First-principles data

the product complex of the gas-phase abstraction TaI5 + CH3 → TaI4 + CH3I, doublet by ωB97X-D3(BJ) => r(Ta–I) of the scissile bond 2.86 angstrom, Mayer bond index of the Ta-I bond that the reaction cleaves 0.52, carbon–iodine distance for the bond that the reaction forms 2.11 angstrom, Mayer bond order of the new C–I bond made by the reaction 1.02
post-abstraction complex for TaI<sub>5</sub> + H → TaI<sub>4</sub> + HI (gas phase), doublet by ωB97X-D3(BJ) => r(Ta–I) of the scissile bond 2.92 angstrom, Mayer bond index of the Ta-I bond that the reaction cleaves 0.45, hydrogen–iodine distance for the bond that the reaction forms 1.62 angstrom, Mayer bond order of the new H–I bond made by the reaction 0.95